LDA predicts that B6N5Sb [R32] (remark: doubtful: it includes the strain energy of another functional's geometry) has a ΔHf of -0.5 eV per atom.
rigid-ion Morse (force field) gives SnSi2O6 [C2] (-1.6% biaxial strain in the (001) plane) (remark: doubtful: it relaxed to a cell whose proportions differ from the given one's by over 8%) an energy relative to the unstrained structure of 1.462 meV atom⁻¹ and an average in-plane stress (σxx + σyy)/2 (tensile > 0) of -0.984 GPa.
PBE+D3(BJ) predicts that Mo2S3Se [P21/m] ([010] axis strained by +1.5%, remaining dimensions unchanged) has a mean nearest-neighbor separation of 2.419 angstrom, a shortest Se nearest-neighbour distance of 2.520 angstrom and a distance from selenium to the furthest atom in its first coordination sphere of 2.528 angstrom.
PBE gives Li2TaNbO6 [R-3] a hole effective mass (harmonic mean over directions) of 1.725 m_0.
PBEsol predicts that LiPS2 [C2/m] (using the LiVS2 cell parameters) has a mean nearest-neighbor separation of 2.414 angstrom and a mean distance d_avg of the 6 nearest atoms from the P site of 2.384 angstrom.
PBE+U predicts that ErEu4Rh6Al18 [F-43m] has a ΔHf of -0.4 eV per atom.
TPSS gives WSTe [P-6m2] (remark: doubtful: it includes the strain energy of another functional's geometry) a ΔHf of -0.3 eV per atom.
PBEsol predicts that Co5Ge2Si3 [C2/m] ((001) biaxial strain, ε = -1.5%) has an a-axis length of 12.55 angstrom, a unit cell dimension b of 3.800 angstrom, a lattice constant c of 4.884 angstrom, a ρ of 7.919 g/cm3, a mean nearest-neighbor separation of 2.344 angstrom and a shortest Ge nearest-neighbour distance of 2.371 angstrom.